Calculated properties

Within HSE06-D3(BJ)//r²SCAN+rVV10, the reaction [C4H9S]* + Ru(tmm)(CO)3 → [C4H9S]Ru(tmm)(CO)2* + CO (Ru(tmm)(CO)3 = tricarbonyl(trimethylenemethane)ruthenium) at a full inhibitor layer of butanethiol (bound by BuSH + OH* → C4H9S* + H2O; 3.3 per nm²) on amorphous HfO2 with 6.7 OH per 100 Å² of surface (supercell area of 1.19 nm²) (remark: not checked against measurements; one patch of a glass that a learned potential made) is found to have an E(adsorbed products) − E(separated reactants) of 0.19 eV and a reaction energy from the separated reactants to the separated products of 0.20 eV.
the aqueous cleavage of the Si-Ge bond of Si(GeH3)F2-GeH3 (a cluster model of SiGe) by OH⁻ (3 further explicit waters, etchant at 1 mol/L, associative path) was studied in LC-ωPBE-D3(BJ)/SMD//B3LYP-D4 (remark: this method missed its lab check), where its ΔG(separated reactants → reactant complex) at 25 °C equals 44.5 kJ/mol, its Gibbs free energy at 25 °C of adduct intermediate Int1 referenced to the infinitely separated reactants equals -49.1 kJ/mol, its ΔG of TS2 vs. separated reactants (Si–Ge cleavage, 25 °C) equals -4.3 kJ/mol, its free energy of intermediate 2, with the bond cleaved and a new group on the centre, relative to the isolated reactants at 25 °C equals -19.8 kJ/mol, its G(TS3, H transfer) − G(isolated reactants) at 25 °C equals -21.7 kJ/mol and its ΔG(separated reactants → product complex) at 25 °C equals -139.9 kJ/mol.
the intermediate in the aqueous oxidation of the Ge-Te bond of GeH2(OH)-TeGeH3 (a cluster model of GeTe) by Br2 (3 further explicit waters, etchant at 1 mol/L, multistep oxidation; at this point: with the bond whole) was studied in B3LYP-D4/C-PCM, where its d(Ge–Te) for the bond to the leaving group equals 2.683 Å.
Within optB88-vdW//r²SCAN+rVV10, MoCl5 adsorbed on a full inhibitor layer of octylphosphonic acid (bound by OctPO3H2 + NH2* → PC8H18O3* + NH3; 4.3 per nm²) on amorphous Si3N4 with surface densities of 4.3 NH2 and 4.3 NH per nm² (supercell area of 1.16 nm²) (remark: not checked against measurements; one patch of a glass that a learned potential made; the slab has a lower form) is found to have an adsorption energy of the intact molecule, negative when bound of -0.72 eV.
Within rev-vdW-DF2, Co(CO)3(NO) adsorbed on the Co/Si-terminated (100) surface of CoSi precovered with Co at 20.5 nm⁻² (A = 1.17 nm²) (remark: an adsorbed state may be short-lived; it may split as it lands) is found to have a shortest bond from adsorbate Co to surface Co of 2.34 Å, a d_min(C–Co), adsorbate C to surface Co of 1.89 Å, a d_min(O–Co), adsorbate O to surface Co of 1.97 Å, a d_min(N–Co), adsorbate N to surface Co of 1.82 Å, a longest Co–C bond in the adsorbed species of 1.97 Å and a longest C–O bond in the adsorbed species of 1.25 Å.
Within r2SCAN, w-ZnO:Mg with Mg at 33.3% of cation sites ((0001)-oriented film at +2% biaxial strain, single Zn32Mg16O48 special quasirandom structure, monodomain) (remark: not checked against measurements) is found to have an e33 of 1.80 C m⁻², an e31 of -0.53 C m⁻², an e15 of -0.37 C m⁻² and a piezoelectric stress constant e31,f of a clamped thin film of -1.76 C m⁻².
Within LC-ωPBE-D3(BJ)/SMD//B3LYP-D4, the reaction SiCl4 + HF → HCl + SiFCl3 in aqueous solution (1 M in pure H2O, no dissociation, no explicit solvent waters) (remark: checked against only a few measurements; the continuum hydrates HF too weakly) is found to have a G(products) − G(reactants) at 25 °C of -38.5 kJ/mol.
Within r²SCAN+rVV10//rev-vdW-DF2, α-WB (I4_1/amd) (remark: not checked against measurements) is found to have a Δ_fH at T = 298 K within the harmonic approximation of -0.401 eV/atom.